First-principles data

GaInAsSb (No. 25), indium-site cadmium, 25% Cd-doped, -1.5% (001) epitaxial strain ({001} in tetragonal indexing) / PW91 / theoretical gap between filled and empty levels: 0.000 eV
Si3Ge (Imm2), C substituting for Ge, 1 in 8 / GGA-PBE / theoretical gap between filled and empty levels: 0.000 eV
MoWS$_{2}$Se$_{2}$ (No. 156), neutral sulfur on the molybdenum site, calculated in a cell of 24 atoms / HSE (remark: doubtful: the step to a band edge, which was taken from another method's bands, may not hold here) / theoretical gap between filled and empty levels: 0.000 eV
In$_{2}$PAs (No. 1), neutral indium vacancy (site 3 of 6), calculated in a cell of 24 atoms / rev-vdW-DF2 / theoretical gap between filled and empty levels: 0.000 eV